First-principles data

crystal & system & theory & remark & ΔE_vac (adsorbate-covered minus adsorbate-free surface) [eV] \\
\hline
amorphous HfO2 surface at a coverage of 6.7 OH per nm² & intact adsorbed Ta(NMe2)5, θ = 0.84 nm⁻² & r2SCAN on r2SCAN+rVV10 geometries & one small patch, and a learned potential made the glass; a bond of the surface opens & -0.45 \\
NH2/NH-terminated β-Si3N4(0001) with 6.0 NH2 nm⁻² and 6.0 NH nm⁻² & intact adsorbed SiH2(NEt2)2, θ = 0.67 nm⁻² & r2SCAN on r2SCAN+rVV10 geometries & - & 0.03 \\
α-quartz SiO2(0001) with a geminal silanol density of 9.7 nm⁻² & intact adsorbed SiCl2, θ = 0.70 nm⁻² & r2SCAN on r2SCAN+rVV10 geometries & - & 0.41 \\
Si0.5Ge0.5(100)-p(2×2) (clean, asymmetric-dimer model) & intact adsorbed N2H4, θ = 0.82 nm⁻² & r2SCAN on r2SCAN+rVV10 geometries & one random arrangement of the alloy & -0.45 \\